Simulation summary

When ScTiO3 (R-3) is calculated with r²SCAN+U, the shear modulus μ is 58 GPa and the Young's modulus is 158 GPa. We ran r2SCAN meta-GGA on Zn3AuInO5 (P3m1) and found that its shear modulus μ is 39 GPa and its Young's modulus is 108 GPa. When Ni2VTe2 (P4mm) is calculated with r2SCAN meta-GGA, the shear modulus μ is 39 GPa and the Young's modulus is 99 GPa. We ran r2SCAN meta-GGA on TaIr12In3B2 (Pn-3m) and found that its shear modulus μ is 133 GPa and its Young's modulus is 344 GPa. When Fe2Ti8O19 (P-1) is calculated with r²SCAN+U, the shear modulus μ is 106 GPa and the Young's modulus is 274 GPa. When SrCd2O3 (Cmcm) is calculated with r2SCAN meta-GGA, the shear modulus μ is 24 GPa and the Young's modulus is 67 GPa. We ran r2SCAN meta-GGA on L10 NiPt (P4/mmm) and found that its shear modulus μ is 100 GPa and its Young's modulus is 263 GPa. When CsBaBi (P4/nmm) is calculated with r²SCAN+rVV10, the shear modulus μ is 5 GPa and the Young's modulus is 13.2 GPa. We ran r2SCAN meta-GGA on RbAg(NO3)F (P-6m2) and found that its shear modulus μ is 7 GPa and its Young's modulus is 20 GPa. When Mn3Co6Ge2P (Cmcm) is calculated with r2SCAN meta-GGA, the shear modulus μ is 97 GPa and the Young's modulus is 250 GPa. When Ti4Co3Pd9 (P-3m1) is calculated with r2SCAN meta-GGA, the shear modulus μ is 83 GPa and the Young's modulus is 218 GPa. When Ag2ScAlO4 (P2/m) is calculated with r2SCAN meta-GGA, the shear modulus μ is 49 GPa and the Young's modulus is 134 GPa.